Computed values

Task: estimate the r²SCAN result for Ga6PdCe (P4/mmm).
Answer: mass density 7.37 g/cm³, decomposition energy (negative if stable) -19 meV/atom, cohesive energy per atom 3.69 eV atom⁻¹ and total DOS at the Fermi energy 0.35 per eV per atom

Q: What does r²SCAN+rVV10 give for Cu3Y7Te12 (P1)?
A: The mass density is 5.77 g/cm³, the decomposition energy (negative if stable) is 15 meV/atom and the cohesive energy per atom is 4.65 eV atom⁻¹.

Task: estimate the r²SCAN result for Nb2Cu3O8 (P-1).
Answer: mass density 5.59 g/cm³, decomposition energy (negative if stable) 28 meV/atom and cohesive energy per atom 5.52 eV atom⁻¹

Q: What does r²SCAN+U give for V3GaO9 (C2/c)?
A: The mass density is 3.12 g/cm³ and the decomposition energy (negative if stable) is 5 meV/atom.

Q: What does r²SCAN give for tricalcium tungstate (R-3)?
A: The mass density is 4.80 g/cm³, the decomposition energy (negative if stable) is -59 meV/atom and the cohesive energy per atom is 6.19 eV atom⁻¹.

Q: What does r²SCAN+rVV10 give for CdMg4S5 (R3m)?
A: The mass density is 2.67 g/cm³, the decomposition energy (negative if stable) is 50 meV/atom and the cohesive energy per atom is 3.86 eV atom⁻¹.

Task: estimate the r²SCAN+rVV10 result for Cu3AsS4 (I-42m).
Answer: mass density 4.57 g/cm³, decomposition energy (negative if stable) 24 meV/atom and cohesive energy per atom 3.75 eV atom⁻¹
In the lab, Cu3AsS4 (I-42m) shows a density of 4.4 g/cm³ (luzonite, specific gravity of mineral).

Q: What does r²SCAN give for La3Ge2Cl (C2/m)?
A: The mass density is 5.53 g/cm³, the decomposition energy (negative if stable) is 12 meV/atom, the cohesive energy per atom is 4.87 eV atom⁻¹ and the total DOS at the Fermi energy is 0.17 per eV per atom.

Task: estimate the r²SCAN+rVV10 result for monazite-type yttrium(III) phosphate.
Answer: mass density 4.53 g/cm³, decomposition energy (negative if stable) 30 meV/atom and cohesive energy per atom 6.52 eV atom⁻¹
As measured, YPO4 (I41/amd) has a density of 4.31 g/cm³.

Q: What does r²SCAN give for Hf2Fe3Al (R-3m)?
A: The mass density is 10.27 g/cm³, the decomposition energy (negative if stable) is 17 meV/atom, the cohesive energy per atom is 5.37 eV atom⁻¹ and the total DOS at the Fermi energy is 0.57 per eV per atom.

Task: estimate the r²SCAN result for Zn4MgTe5 (I-4).
Answer: mass density 5.19 g/cm³, decomposition energy (negative if stable) 9 meV/atom and cohesive energy per atom 2.55 eV atom⁻¹

Q: What does r²SCAN give for InAgSeS (I212121)?
A: The mass density is 5.28 g/cm³, the decomposition energy (negative if stable) is 2 meV/atom and the cohesive energy per atom is 3.24 eV atom⁻¹.

Q: What does r²SCAN give for Cu2ZnIn2S5 (C2221)?
A: The mass density is 4.64 g/cm³, the decomposition energy (negative if stable) is 3 meV/atom and the cohesive energy per atom is 3.58 eV atom⁻¹.

Q: What does r²SCAN give for VBa2Cl6 (P21/c)?
A: The mass density is 3.56 g/cm³, the decomposition energy (negative if stable) is 2 meV/atom and the cohesive energy per atom is 4.37 eV atom⁻¹.

Q: What does r²SCAN+rVV10 give for LaSnBi (Cmcm)?
A: The mass density is 8.31 g/cm³, the decomposition energy (negative if stable) is 5 meV/atom, the cohesive energy per atom is 4.28 eV atom⁻¹ and the total DOS at the Fermi energy is 0.34 per eV per atom.

Task: estimate the r²SCAN result for CuLa2RbS4 (Cmcm).
Answer: mass density 4.34 g/cm³, decomposition energy (negative if stable) -10 meV/atom and cohesive energy per atom 4.99 eV atom⁻¹

Q: What does r²SCAN+rVV10 give for V2Se3 (C2/m)?
A: The mass density is 5.57 g/cm³, the decomposition energy (negative if stable) is 158 meV/atom and the cohesive energy per atom is 4.45 eV atom⁻¹.

Task: estimate the r²SCAN result for LiMn2P3O11 (C2).
Answer: mass density 3.21 g/cm³, decomposition energy (negative if stable) 39 meV/atom and cohesive energy per atom 5.22 eV atom⁻¹

Task: estimate the r²SCAN result for PdY2La (Pnma).
Answer: mass density 5.87 g/cm³, decomposition energy (negative if stable) 12 meV/atom, cohesive energy per atom 4.53 eV atom⁻¹ and total DOS at the Fermi energy 0.73 per eV per atom

Task: estimate the r²SCAN result for Co3Mn4 (I4/mmm).
Answer: mass density 7.90 g/cm³, decomposition energy (negative if stable) 51 meV/atom, cohesive energy per atom 4.02 eV atom⁻¹ and total DOS at the Fermi energy 0.50 per eV per atom

Task: estimate the r²SCAN+rVV10 result for Cs4Sb2O5 (Cm).
Answer: mass density 4.90 g/cm³, decomposition energy (negative if stable) 11 meV/atom and cohesive energy per atom 3.78 eV atom⁻¹

Q: What does r²SCAN give for berlinite-type boron orthophosphate?
A: The mass density is 3.05 g/cm³, the decomposition energy (negative if stable) is 27 meV/atom and the cohesive energy per atom is 5.94 eV atom⁻¹.
Experimentally, BPO4 (P3121) has a density of 3.069 g/cm³ (quartz type, X-ray density).

Task: estimate the r²SCAN+rVV10 result for CeMg2Si2-type Pd2BaAs2.
Answer: mass density 7.62 g/cm³, decomposition energy (negative if stable) 12 meV/atom, cohesive energy per atom 4.30 eV atom⁻¹ and total DOS at the Fermi energy 0.28 per eV per atom

Q: What does r²SCAN give for In2Ge2O7 (P21/c)?
A: The mass density is 5.73 g/cm³, the decomposition energy (negative if stable) is 11 meV/atom and the cohesive energy per atom is 4.78 eV atom⁻¹.